K2AgAuS2 (#40) by GGA-PBEsol → bulk modulus B 38 GPa
Ti5Se4 (#87) by CHGNet 0.3.0 (machine-learned potential) → elastic modulus C44 23.48 GPa, Poisson's ratio νH in the Hill approximation 0.395, longitudinal wave speed cL in a polycrystal 4.268 km/s, isotropic aggregate VS 1.780 km/s, ΘD (elastic) 227.0 K
Fe2GaAsO6 (#146) by PBE+U → lattice parameter along the a axis 5.164 Å, c-axis lattice parameter 14.27 Å
La3CuSnS7 (#173) by HSE → calculated band gap 2.97 eV
Sr2Cu2SiGe3 (#38) by r²SCAN → lattice parameter along the a axis 4.103 Å, unit-cell parameter b 4.465 Å, c-axis lattice parameter 17.77 Å, density 5.595 g/cm3, average nearest-neighbor distance ⟨dNN⟩ 2.634 Å
V3Mo5 (#123) by PBEsol+SOC → electronic DOS in a window of about ±0.2 eV centered on the Fermi energy 0.592 states/eV per atom
Cu6MgGe (#65), Cmmm ordered phase by r²SCAN → atomic volume 12.6 Å^3/atom
ZrV2Se6 (P-31m) by rev-vdW-DF2 → formation enthalpy -0.88 eV per atom